PET-OMat-S (machine-learned potential) predicts that ordered Mg0.5Cd0.5Se (P-4m2) ((100) in-plane biaxial strain of +0.75%) has a volume of 29 Å³ per atom.

r2SCAN predicts that In3AsSb2 (I-4m2) has a volume of 33 Å³ per atom.

r2SCAN+D3(BJ) gives RbBaHgAs (F-43m) a volume of 33 Å³ per atom.

PBEsol+U predicts that CaZnSi (P63/mmc) has a volume of 20 Å³ per atom.

rVV10 gives GaCl2Br (C2/m) (P = 1.5 GPa) a volume of 27 Å³ per atom.

LDA predicts that CaInGeH (P3m1) has a volume of 19 Å³ per atom.

HSE06 gives Ge3Si2C (P3m1) ((10-10) in-plane biaxial strain of -1%) a volume of 18 Å³ per atom.

r2SCAN-L predicts that Cu2HfP2 (P-3m1) has a volume of 15 Å³ per atom.

r2SCAN+D3(BJ) predicts that WHfS4 (P-6m2) has a volume of 20 Å³ per atom.

AM05 gives CsRhS2 (R-3m) a volume of 22 Å³ per atom.

r2SCAN predicts that MgHfN2 (I41/amd) has a volume of 11 Å³ per atom.

PET-OMAD-S (machine-learned potential) predicts that KYIn2I2Cl4 (P1) has a volume of 35 Å³ per atom.